With optB88-vdW, we obtain for a (110) film of MgYAuCu (ca. 7 Å thick) (remark: doubtful) a N(E) within ~0.2 eV of E_F of 0.539 states/eV per atom.